{"compound": "Cu3Au-type Ir3Ta", "system": "iron on the iridium site (Fe_Ir), 1-in-24 replacement", "method": "hybrid DFT (HSE06)", "remark": "doubtful: it includes the strain energy of another functional's geometry", "energy of substitution [eV]": 2.38}
{"compound": "monoclinic Ga4As3Bi", "space_group": "No. 5", "system": "tellurium on the arsenic site (Te_As) (site 1 of 2), 1-in-18 replacement", "method": "hybrid DFT (HSE06)", "remark": "doubtful", "energy of substitution [eV]": 0.72}
{"compound": "orthorhombic CuCsBr3", "space_group": "No. 20", "system": "silver on the copper site (Ag_Cu), 1-in-8 replacement", "method": "rev-vdW-DF2", "remark": "doubtful: it includes the strain energy of another functional's geometry", "energy of substitution [eV]": 0.12}
{"compound": "InSb-IV", "space_group": "No. 63", "system": "silver on the indium site (Ag_In) (site 2 of 2), 1-in-12 replacement", "method": "hybrid DFT (HSE06)", "remark": "doubtful: it includes the strain energy of another functional's geometry", "energy of substitution [eV]": 0.52}
{"compound": "tetragonal PtFe4", "space_group": "No. 87", "system": "gallium on the platinum site (Ga_Pt), 1-in-5 replacement", "method": "hybrid DFT (HSE06)", "remark": "doubtful: it includes the strain energy of another functional's geometry", "energy of substitution [eV]": 0.63}
{"compound": "orthorhombic ZrIBr2", "space_group": "No. 40", "system": "tellurium on the iodine site (Te_I), 1-in-8 replacement", "method": "DFT (LDA)", "energy of substitution [eV]": 0.74}
{"compound": "Hf3NbS8", "space_group": "P-3m1", "system": "Br substituting for S (site 3 of 4), 1 in 24", "method": "PET-OMat-S (machine-learned potential)", "remark": "doubtful: it includes the strain energy of another functional's geometry", "energy of substitution [eV]": 0.13}
{"compound": "tetragonal SnCu5As", "space_group": "No. 123", "system": "lead on the arsenic site (Pb_As), 1-in-4 replacement", "method": "MACE-MPA-0 (machine-learned potential)", "energy of substitution [eV]": 1.01}
{"compound": "tetragonal FeW2Ta3", "space_group": "No. 123", "system": "copper on the iron site (Cu_Fe), 1-in-4 replacement", "method": "DFT (r2SCAN)", "energy of substitution [eV]": 0.63}
{"compound": "rhombohedral SnPbSeTe", "space_group": "No. 166", "system": "phosphorus on the tellurium site (P_Te) (next to 6 Sn), 1-in-8 replacement", "method": "TPSS", "remark": "doubtful: it includes the strain energy of another functional's geometry", "energy of substitution [eV]": 1.15}
{"compound": "trigonal Y3SeS2", "space_group": "No. 164", "system": "lanthanum on the yttrium site (La_Y) (next to 6 S), 1-in-12 replacement", "method": "DFT-PBEsol", "energy of substitution [eV]": -0.16}
{"compound": "rhombohedral Al5NiTi", "space_group": "No. 160", "system": "zirconium on the titanium site (Zr_Ti), 1-in-4 replacement", "method": "MACE-MPA-0 (machine-learned potential)", "energy of substitution [eV]": 0.25}